Computed values

Calculations on Hg substituting for In (site 3 of 8) in In8P3As5 (P3m1) (1 in 24) with HSE (remark: doubtful) yield a net spin magnetization integrated over the cell of 0.000 μ_B and a maximum site-projected spin moment of 0.000 μ_B.

Calculations on U3Pd2PtIn3 (P-6) with r2SCAN+SOC yield a magnetization M of 0.8 Bohr magnetons per atom.

Calculations on a TiWB2(110) slab (Amm2) (4.4 Å thick film) with MS-B86bl (remark: doubtful: it includes the strain energy of another functional's geometry) yield a γ_surf of 3.3 J m-2.

Calculations on Va_C^{×} (next to 3 Hf and 3 Mo) in Hf3MoC2Si2 (P3m1) (32-atom supercell) with GGA-PBEsol yield an electronic DOS in a window of about ±0.4 eV centered on the Fermi energy of 0.355 states/eV per atom.

Calculations on CsRbK2Pt2Te4 (C2) with DFT-LDA (remark: doubtful) yield an electron effective mass m* of 0.42 m_0.

Calculations on a WPt4(110) slab (I4/m) (8.8 Å thick film) with HSE (remark: doubtful: it includes the strain energy of another functional's geometry) yield a γ_surf of 2.4 J m-2.

With r²SCAN, we obtain for Se_S^{×} (site 1 of 5) in CdZn5S5Se (Cm) (pure-element reservoirs, 36-atom supercell) a defect formation enthalpy ΔH_f of 0.4 eV.

Calculations on CdIn2SnAs3P (Cm) with GGA-PBEsol yield a bulk modulus K of 58 GPa.

With HSE, we obtain for Co substituting for Pd in SrPd4In (F-43m) (1 in 16) an electronic DOS in a window of about ±0.4 eV centered on the Fermi energy of 0.276 states/eV per atom, a near-E_F spin polarization of -8.50 %, a net spin magnetization integrated over the cell of 2.195 μ_B and a maximum site-projected spin moment of 2.079 μ_B.

Calculations on a FePt3Ni4(010) slab (Immm) (9.4 Å thick film) with GGA-PBEsol yield a work function of 5.2 eV.

Calculations on P_Sb in CdSnAsSb (I212121) (25% P-doped) with HSE yield a computed largest spacing between adjacent energy levels near the Fermi level of 0.204 eV and a computed highest occupied to lowest unoccupied eigenvalue gap of 0.204 eV.

Calculations on Va_La^{×} in LaYGa2 (P4/mmm) (32-atom supercell) with GGA-PBEsol yield an electronic DOS in a window of about ±0.4 eV centered on the Fermi energy of 0.586 states/eV per atom.